At the rev-vdW-DF2//r2SCAN+rVV10 level, the reaction OH(surface) + 1/2 Cl2(g) → Cl(surface) + 1/2 O2(g) + 1/2 H2(g) on hydroxylated β-Ga2O3(010) (initially 5.8 terminal and 5.8 bridging OH/nm²) with 2.9 OH/nm² replaced by Cl (1.37 nm² slab cell) (remark: not checked against measurements) shows a ΔEr averaged over coverage from 0 to this value of 1.02 eV.

According to r2SCAN+rVV10, the reaction OH(surface) + 1/2 Cl2(g) → Cl(surface) + 1/2 O2(g) + 1/2 H2(g) on β-Si3N4(0001) with 6.0 OH and 6.0 NH per nm², after replacing 2.0 OH per nm² by Cl (1.50 nm² cell) (remark: not checked against measurements; the starting surface has a lower form) has a ΔEr averaged over coverage from 0 to this value of 1.78 eV.

According to HSE06//r2SCAN+rVV10, the reaction HCl(g) → Cl(surface) + 1/2 H2(g) on Si(111), with one Cl on each top Si atom, after adsorbing 10.4 Cl per nm² (1.15 nm² cell) (remark: r2SCAN+rVV10 missed its lab check on metals; a rebuilt layer, which a real surface needn't reach) has a ΔEr averaged over coverage from 0 to this value of -0.37 eV.

At the r2SCAN+rVV10 level, the reaction OH(surface) + 1/2 Br2(g) → Br(surface) + 1/2 O2(g) + 1/2 H2(g) on hydroxylated α-Al2O3(0001) at 15.3 bridging OH per 100 Å², after replacing 5.1 OH per 100 Å² by Br (1.37 nm² slab cell) (remark: not checked against measurements; a rebuilt layer, which a real surface needn't reach) shows a ΔEr averaged over coverage from 0 to this value of 2.43 eV.

According to RPBE//r2SCAN+rVV10, the reaction HCl(g) → HCl(surface, split or whole) on HCl-adsorbed α-quartz SiO2(0001) (4.9 molecules/nm², initially bare with Si–O–Si termination) (1.44 nm² slab cell) (remark: not checked against measurements; a rebuilt layer, which a real surface needn't reach) has a ΔEr averaged over coverage from 0 to this value of -0.43 eV and a mean differential reaction energy over the coverage step from 3.5 per nm² to this coverage of -0.24 eV.

At the rev-vdW-DF2//r2SCAN+rVV10 level, the reaction N(surface) + 3 HF(g) → 3 F(surface) + NH3(g) on initially bare TiN(100), after replacing 2.8 N per nm² by 3 F each (0.71 nm² cell) (remark: not checked against measurements; a rebuilt layer, which a real surface needn't reach) shows a ΔEr averaged over coverage from 0 to this value of -2.95 eV and a mean differential reaction energy over the coverage step from 1.4 per nm² to this coverage of -2.84 eV.

At the r2SCAN+rVV10 level, the reaction O(surface) + 2 HCl(g) → 2 Cl(surface) + H2O(g) on initially bare HfO2(-111) (monoclinic phase), 5.3 O/nm² exchanged, 2 Cl in for every O out (1.31 nm² slab cell) (remark: not checked against measurements; a rebuilt layer, which a real surface needn't reach) shows a ΔEr averaged over coverage from 0 to this value of -1.12 eV and a mean differential reaction energy over the coverage step from 3.1 per nm² to this coverage of -0.16 eV.

At the rev-vdW-DF2//r2SCAN+rVV10 level, the reaction O(surface) + 2 HBr(g) → 2 Br(surface) + H2O(g) on initially bare bixbyite In2O3(111), after replacing 3.4 O per nm² by 2 Br each (1.78 nm² cell) (remark: not checked against measurements; a rebuilt layer, which a real surface needn't reach) shows a ΔEr averaged over coverage from 0 to this value of -2.33 eV and a mean differential reaction energy over the coverage step from 1.7 per nm² to this coverage of -1.66 eV.

At the r2SCAN+rVV10 level, the reaction 1/2 Cl2(g) → Cl(surface) on initially bare Mo(100), after adsorbing 5.1 Cl per nm² (0.79 nm² cell) (remark: this method missed its lab check; a rebuilt layer, which a real surface needn't reach; r2SCAN+rVV10's magnetism here may be an artefact) shows a ΔEr averaged over coverage from 0 to this value of -3.47 eV and a mean differential reaction energy over the coverage step from 2.5 per nm² to this coverage of -3.45 eV.

According to rev-vdW-DF2//r2SCAN+rVV10, the reaction O(surface) + 2 HF(g) → 2 F(surface) + H2O(g) on rearranged surface-fluorinated m-ZrO2(-111) slab bearing F, with a further 2 F substituted for each of 1.5 O atoms per nm² (1.33 nm² slab cell) (remark: not checked against measurements; a rebuilt layer, which a real surface needn't reach) has a ΔEr averaged over coverage from 0 to this value of -1.17 eV and a mean differential reaction energy over the coverage step from 0.8 per nm² to this coverage of -1.39 eV.

According to rev-vdW-DF2//r2SCAN+rVV10, the reaction OH(surface) + HF(g) → F(surface) + H2O(g) on Si0.5Ge0.5(100), with OH on each dimer's Si and H on its Ge, on alternate sides of the row, after replacing 1.6 OH per nm² by F (1.23 nm² slab cell) (remark: r2SCAN+rVV10 missed its lab check on metals; one random arrangement of the alloy) has a ΔEr averaged over coverage from 0 to this value of -0.39 eV and a mean differential reaction energy over the coverage step from 0.8 per nm² to this coverage of -0.39 eV.

At the RPBE//r2SCAN+rVV10 level, the reaction 1/2 Cl2(g) → Cl(surface) on iridium (111) surface, bare before adsorption, with 3.9 × 10¹⁴ Cl atoms/cm² adsorbed (0.76 nm² slab cell) (remark: r2SCAN+rVV10 missed its lab check) shows a ΔEr averaged over coverage from 0 to this value of -1.17 eV and a mean differential reaction energy over the coverage step from 1.3 per nm² to this coverage of -1.14 eV.

At the r2SCAN+rVV10 level, the reaction HCl(g) → Cl(surface) + 1/2 H2(g) on Ru(0001), with a quarter layer of O in hcp hollows (2×2), after adsorbing 11.9 Cl per nm² (1.01 nm² cell) (remark: this method missed its lab check; a rebuilt layer, which a real surface needn't reach) shows a ΔEr averaged over coverage from 0 to this value of -0.49 eV.

According to r2SCAN+rVV10, the reaction 1/2 H2(g) → H(surface) on initially bare Al(100), after adsorbing 18.9 H per nm² (1.27 nm² cell) (remark: this method missed its lab check) has a ΔEr averaged over coverage from 0 to this value of -0.04 eV and a mean differential reaction energy over the coverage step from 12.6 per nm² to this coverage of -0.02 eV.

According to RPBE//r2SCAN+rVV10, the reaction HI(g) → I(surface) + 1/2 H2(g) on copper (110) surface, bare before adsorption, with 2.8 × 10¹⁴ I atoms/cm² adsorbed (0.72 nm² slab cell) (remark: r2SCAN+rVV10 missed its lab check) has a ΔEr averaged over coverage from 0 to this value of -1.40 eV.

According to rev-vdW-DF2//r2SCAN+rVV10, the reaction HF(g) → HF(surface, split or whole) on AlN(10-10), with one F on each top Al and one H on each top N, after adsorbing 4.3 HF per nm² (0.93 nm² slab cell) (remark: not checked against measurements; a rebuilt layer, which a real surface needn't reach) has a ΔEr averaged over coverage from 0 to this value of -1.01 eV and a mean differential reaction energy over the coverage step from 2.2 per nm² to this coverage of -1.10 eV.

According to HSE06//r2SCAN+rVV10, the reaction NH2(surface) + HF(g) → F(surface) + NH3(g) on NH2/NH3-terminated GaN(0001) (3:1, one ligand on every top Ga) after NH2-to-F exchange at 8.6 sites/nm² (1.05 nm² slab cell) (remark: not checked against measurements; the polar slab has an unscreened field) has a ΔEr averaged over coverage from 0 to this value of -0.90 eV and a mean differential reaction energy over the coverage step from 5.7 per nm² to this coverage of -0.55 eV.

According to r2SCAN+rVV10, the reaction O(g) → O(surface) on O-decorated MoS2 single layer, 2.9 O adatoms per nm² (1.40 nm² slab cell) (remark: not checked against measurements; this coverage is unstable against its neighbours, or a lower structure was missed) has a ΔEr averaged over coverage from 0 to this value of -3.35 eV.

According to RPBE//r2SCAN+rVV10, the reaction HCl(g) → Cl(surface) + 1/2 H2(g) on initially bare Ag(100), after adsorbing 3.0 Cl per nm² (1.33 nm² cell) (remark: r2SCAN+rVV10 missed its lab check) has a ΔEr averaged over coverage from 0 to this value of -0.47 eV.

At the r2SCAN+rVV10 level, the reaction 1/2 N2(g) → N(surface) on nickel (100) surface, bare before adsorption, with 12.5 × 10¹⁴ N atoms/cm² adsorbed (0.96 nm² slab cell) (remark: this method missed its lab check; a lower structure may exist; a rebuilt layer, which a real surface needn't reach; its electronic state is in doubt; the slab may be too thin) shows a ΔEr averaged over coverage from 0 to this value of -0.52 eV and a mean differential reaction energy over the coverage step from 8.3 per nm² to this coverage of 0.49 eV.

According to HSE06//r2SCAN+rVV10, the reaction HCl(g) → HCl(surface, split or whole) on initially bare wurtzite ZnO(10-10), after adsorbing 8.9 HCl per nm² (1.34 nm² cell) (remark: not checked against measurements; a rebuilt layer, which a real surface needn't reach) has a ΔEr averaged over coverage from 0 to this value of -1.61 eV and a mean differential reaction energy over the coverage step from 6.0 per nm² to this coverage of -1.29 eV.

At the RPBE//r2SCAN+rVV10 level, the reaction F(g) → F(surface) on InP(110) slab, initially bare, with F surface coverage of 12.2 atoms per square nanometre (1.47 nm² slab cell) (remark: r2SCAN+rVV10 missed its lab check on metals; a rebuilt layer, which a real surface needn't reach) shows a ΔEr averaged over coverage from 0 to this value of -3.99 eV.

At the RPBE//r2SCAN+rVV10 level, the reaction HBr(g) → HBr(surface, split or whole) on (101)-oriented anatase-phase TiO2 with HBr adsorbed on its previously bare surface at an areal density of 5.2 nm⁻² (1.16 nm² slab cell) (remark: not checked against measurements) shows a ΔEr averaged over coverage from 0 to this value of -0.49 eV and a mean differential reaction energy over the coverage step from 3.4 per nm² to this coverage of -0.51 eV.

At the rev-vdW-DF2//r2SCAN+rVV10 level, the reaction HF(g) → HF(surface, split or whole) on hydroxylated bixbyite Y2O3(111) (3.1 bridging OH/nm²) after adsorption of 0.5 HF/nm² (1.94 nm² slab cell) (remark: not checked against measurements) shows a ΔEr averaged over coverage from 0 to this value of -2.22 eV.

According to RPBE//r2SCAN+rVV10, the reaction O(surface) + Br2(g) → 2 Br(surface) + 1/2 O2(g) on initially bare amorphous InGaZnO4, after replacing 3.4 O per nm² by 2 Br each (1.16 nm² cell) (remark: not checked against measurements; a rebuilt layer, which a real surface needn't reach; one patch of a glass that a learned potential made) has a ΔEr averaged over coverage from 0 to this value of -0.36 eV.

According to rev-vdW-DF2//r2SCAN+rVV10, the reaction HCl(g) → Cl(surface) + 1/2 H2(g) on NiAl(110) slab, initially bare, with Cl surface coverage of 4.3 atoms per square nanometre (0.92 nm² slab cell) (remark: r2SCAN+rVV10 missed its lab check) has a ΔEr averaged over coverage from 0 to this value of -1.06 eV.

According to r2SCAN+rVV10, the reaction OH(surface) + HF(g) → F(surface) + H2O(g) on 4H-SiC(0001) surface with one OH on every topmost Si atom, after substitution of F for 3.1 OH per nm² (0.98 nm² slab cell) (remark: this method missed its lab check on metals; on the hexagonally stacked one of this polytype's two terraces; the starting surface has a lower form) has a ΔEr averaged over coverage from 0 to this value of -0.24 eV and a mean differential reaction energy over the coverage step from 1.0 per nm² to this coverage of -0.27 eV.

According to HSE06//r2SCAN+rVV10, the reaction 1/2 O2(g) → O(surface) on originally adsorbate-free Ge(100) with buckled dimer rows in p(2×2) order, with 1.6 O nm⁻² added by adsorption (1.28 nm² slab cell) (remark: r2SCAN+rVV10 missed its lab check on metals; a rebuilt layer, which a real surface needn't reach) has a ΔEr averaged over coverage from 0 to this value of -2.36 eV and a mean differential reaction energy over the coverage step from 0.8 per nm² to this coverage of -2.45 eV.